Simulation summary

transition state for the gas-phase protolysis reaction Hf(CH₃O)₃(NH₂) + NH₃ → Hf(CH₃O)₂(NH₂)₂ + CH₃OH, singlet PES; ωB97X-D3(BJ); d(H–O) of the forming bond 1.16 Å; H–O Mayer bond order (forming bond) 0.53
gas-phase protolysis MnCp2 + CH3CH2OH → Mn(CH3CH2O)Cp + CpH; ωB97X-D3(BJ); r(H-O) for the reacting bond of reactant 2 0.96 Å; Mayer bond order in reactant 2 of the H–O bond involved in the reaction 0.98
reactant complex of the gas-phase protolysis Cu(P(CH3)3)(acac) + HCl → Cu(P(CH3)3)Cl + Hacac, singlet; Hacac: acetylacetone (enol), acac: acetylacetonate; ωB97X-D3(BJ); H–O separation for the bond created by the reaction 1.20 Å; Mayer bond order of the H–O bond formed in the reaction 0.44